Compound & Case & Method & Remark & Result \\
\hline
[1-210](20-25) STGB of hcp Ti & - & DFT (r2SCAN) & not checked against measurements; r2SCAN puts another bulk phase lower; may depend on the cell's size & work of separation of the interface 3.50 J m⁻² \\
junction of two fcc Ir(111) electrodes with 3.5 H atoms per nm² between them & listed from the bottom up, close-packed rows parallel, the two leads aligned & DFT (r2SCAN) & this method missed its lab check; an idealized interface & W_sep (weakest cleavage plane) 4.54 J m⁻² \\